{"compound": "ScIn2AlN4", "space_group": "Cmmm, No. 65", "system": "-3% axial strain in the [001] direction", "method": "LDA", "atomic volume [Å³ per atom]": 10.8}